Simulation summary

crystal	case	theory	remark	O 1s XPS binding energy shift (initial-state approximation) referenced to the mean of all O sites in the defect-free film [eV]	initial-state ΔBE(O 1s) vs. the same atom without the defect [eV]
non-crystalline In-Ga oxide of metal composition In:Ga = 1:2	O atom (bonded to 1 In and 2 Ga; 2.91 Å from the defect) at an O vacancy holding one H (charge -1; as H on metal; the missing O was bonded to 1 In and 3 Ga; nearest metals Ga at 1.7 Å, Ga at 1.9 Å, Ga at 2.2 Å, In at 2.5 Å and Ga at 3.4 Å)	r2SCAN	not checked against measurements; a learned potential made the glass; it may ionize in a larger cell; metals trap two of the electrons, and in HSE06 such forms are almost never as stable as charge +1; without the cell's charged background, about 0.2 eV higher per unit of positive charge; with the core hole its sign may differ	0.14	0.31
amorphous In-Ga-Zn oxide (In:Ga:Zn = 4:1:1)	O atom (bonded to 3 In; 3.04 Å from the defect) at an O vacancy with one H 4.0 Å away (charge -1; as H on metal; the missing O was bonded to 4 In; the metals nearest to the vacant site are In at 1.7 Å, In at 1.9 Å, In at 2.0 Å, Zn at 3.7 Å and Ga at 3.8 Å)	r2SCAN	not checked against measurements; a learned potential made the glass; metals trap two of the electrons, and in HSE06 such forms are almost never as stable as charge +1; without the cell's charged background, about 0.2 eV higher per unit of positive charge; with the core hole its sign may differ	-0.59	0.11
amorphous oxide with a metal composition of In:Ga:Zn = 3:2:1	O atom (neighbours Zn at 2.02 Å (which has 4 O), Zn at 2.08 Å (4 O), In at 2.13 Å (5 O), In at 2.44 Å (6 O), In at 2.45 Å (5 O); 2.45 Å from the defect) at interstitial H (charge -1; as H on metal; nearest metals In at 1.9 Å, In at 1.9 Å, Zn at 2.3 Å, In at 2.7 Å and Ga at 3.3 Å)	r2SCAN	not checked against measurements; a learned potential made the glass; usually not the lowest form at this charge; without the cell's charged background, about 0.2 eV higher per unit of positive charge; with the core hole its sign may differ	-0.30	-0.20
amorphous Ga-Zn oxide (Ga:Zn = 2:1)	O atom (bonded to 2 Ga and 1 Zn; 3.17 Å from the defect) at an O vacancy (charge 0; the missing O was bonded to 3 Ga; nearest metals Ga at 1.3 Å, Ga at 1.8 Å, Ga at 2.9 Å, Zn at 3.4 Å and Ga at 3.5 Å)	r2SCAN	not checked against measurements; a learned potential made the glass; includes a lasting rearrangement of the glass; with the core hole its sign may differ	-0.44	-0.28
amorphous oxide with a metal composition of In:Ga:Zn = 2:1:1	O atom (bonded to 2 In and 2 Zn; 2.92 Å from the defect) at an O vacancy with one H 2.6 Å away (charge -1; as H on metal; the missing O was bonded to 1 In, 1 Ga and 2 Zn; the metals nearest to the vacant site are Ga at 1.6 Å, In at 1.7 Å, Zn at 2.2 Å, Zn at 2.3 Å and Zn at 3.6 Å)	r2SCAN	not checked against measurements; a learned potential made the glass; metals trap two of the electrons, and in HSE06 such forms are almost never as stable as charge +1; without the cell's charged background, about 0.2 eV higher per unit of positive charge; with the core hole its sign may differ	-0.23	-0.04
non-crystalline In-Zn oxide of metal composition In:Zn = 5:1	O atom (bonded to 4 In; 2.93 Å from the defect) at an O vacancy holding two H (charge 0; as two H on metals; the missing O was bonded to 3 In; nearest metals In at 2.0 Å, In at 2.3 Å, In at 2.5 Å, Zn at 2.9 Å and In at 3.4 Å)	r2SCAN	not checked against measurements; a learned potential made the glass; with the core hole its sign may differ	-0.11	-0.02
non-crystalline In-Ga oxide of metal composition In:Ga = 1:5	O atom (bonded to 2 Ga; 2.83 Å from the defect) at an O vacancy holding one H (charge +1; as H on metal; the missing O was bonded to 1 In and 2 Ga; nearest metals Ga at 1.6 Å, Ga at 2.0 Å, In at 2.5 Å, Ga at 3.3 Å and Ga at 3.6 Å)	r2SCAN	not checked against measurements; a learned potential made the glass; without the cell's charged background, about 0.2 eV higher per unit of positive charge; with the core hole its sign may differ	-1.03	0.27
amorphous In-Ga-Zn oxide (In:Ga:Zn = 10:1:1)	O atom (bonded to 4 In; 3.53 Å from the defect) at interstitial H (charge +1; as a hydroxyl; nearest metals In at 2.6 Å, Ga at 2.7 Å, In at 2.7 Å, In at 3.3 Å and In at 3.4 Å)	r2SCAN	not checked against measurements; a learned potential made the glass; includes a lasting rearrangement of the glass; without the cell's charged background, about 0.2 eV higher per unit of positive charge; with the core hole its sign may differ	-0.56	-0.01